DFT results

DFT (r2SCAN) gives the (111) surface of CrB-type NbB [Cmcm] a r2SCAN energy change on adsorption of NH3 without dissociation of -1.23 eV.